Formula; Space group; System; Method; Surface energy [J/m2]
CuMgHg2GaTe5; C2221; (101) surface; r2SCAN+rVV10; 0.38